Formula, Space group, Case, Functional, Remark, Surface energy [J/m²]
BaNi2P8(0 1 1) surface, No. 44, nonmagnetic calculation, r2SCAN meta-GGA, perhaps lowered by a distortion, 0.34
Y2Te3S2(1 3 1) surface, No. 63, -, r2SCAN meta-GGA, perhaps lowered by a distortion, 0.09
LiGa6Si(0 1 1) surface, No. 44, -, r2SCAN+rVV10, may be polar, 0.94
K5InSe4(1 0 -1) surface, No. 14, -, r2SCAN+rVV10, -, 0.31
ZnPdO3(01-12) surface, No. 161, -, r2SCAN+rVV10, may be polar, 1.65
Ra2TiO4, P21/c, (100) surface, r2SCAN meta-GGA, -, 0.67
Nb6InSb(2 1 1) surface, No. 200, -, GGA-PBEsol, -, 2.09
LaScSi2O4N2(1 1 0) surface, No. 15, -, r2SCAN meta-GGA, -, 1.06